r²SCAN (on a learned potential's structures, which DFT didn't relax again where its forces were small, with any size correction from that potential's own relaxations) run on Ce3GeO8 (No. 121) finished: 3D migration barrier of interstitial H = 0.75 eV
r²SCAN+U (on a learned potential's structures, which DFT didn't relax again where its forces were small, with any size correction from that potential's own relaxations) run on Fe5Cr(PO4)6 (No. 1), ion: H, by: interstitial, directions: 3 finished: 3D migration barrier of interstitial H = 0.828 eV